Calculated properties

DFT-HSE06 gives Au2HgGeS2Te2 (Fmm2) a V/N of 27.2 Å³/atom.
PBEsol+SOC gives CsNdS2 (cesium neodymium sulfide) (P6_3/mmc) (+3% biaxial strain in the (0001) plane) a largest single-site spin moment (m_max) of 2.879 Bohr magnetons and a max. abs. orbital moment on a single atom of 1.987 Bohr magnetons.
DFT-PBEsol gives KAgAcScSe4 (P2/m) an electron band mass of 0.52 m_0.
DFT-PBEsol gives Ag2HgSiS4 (Pmn21) (remark: doubtful) a static k value of 13.3.
rVV10 gives Bi4P2S3 (P-3m1) a lowest q = 0 optical phonon frequency ν_opt (minus sign if imaginary) of 13.62 1/cm.
AK13 gives Cd2Zn3S4Se (R3m) a hole eff. mass (directional harmonic avg.) of 0.591 m_0.
DFT (LDA) predicts that ordered PbGe0.2Sn0.8 (I-4m2) (at 4 GPa) has a V/N of 31.2 Å³/atom.
PET-OMat-S (machine-learned potential) predicts that Li2GeSSe2 (Cmc21) has a lowest q = 0 optical phonon frequency ν_opt (minus sign if imaginary) of 48.29 1/cm.
PET-OMat-S (machine-learned potential) gives Ta4SiC2As (P-6m2) (remark: without LO-TO splitting) an ω_max(Γ) of 631 1/cm.
DFT-r2SCAN gives Nb3In (Pm-3n) (+1% biaxial strain in the (110) plane, other dimensions held) an electronic DOS in a window of about ±0.2 eV centered on the Fermi energy of 1.508 states/eV per atom, a total energy per atom referenced to zero strain of 3.762 meV per atom and a mean in-plane stress (negative in compression) of 3.068 GPa.
HISS predicts that Sc6AlN7 (scandium aluminum nitride) (Immm) has a calculated lowest direct band-gap energy E_dir of 2.016 eV.
DFT-r2SCAN predicts that Mg2HgZnTe4 (magnesium mercury zinc telluride) (Pmm2) (+1.6% biaxial strain in the (100) plane, other dimensions held) has a mean nearest-neighbour distance of 2.763 Å, a shortest Mg–neighbor distance in the first coordination shell of 2.816 Å and a longest Mg bond length in the first coordination shell of 2.832 Å.
DD-r²SCANH predicts that rhombohedral aluminium carbide (-2% biaxial strain in the (10-10) plane) has a calculated lowest direct band-gap energy E_dir of 3.025 eV.
DFT-HSE06 gives NaBC (P6_3/mmc) (+3% biaxial strain in the (0001) plane) a calculated lowest direct band-gap energy E_dir of 1.956 eV.
PET-OMat-S+D3(BJ) (machine-learned potential) gives Zr3S2Se4 (R3) (-1% uniaxial strain along [0001]) a V/N of 23.4 Å³/atom.
PBEsol+SOC gives CoLi7 intermetallic (I4/mmm) a calculated band gap of 0.00 eV.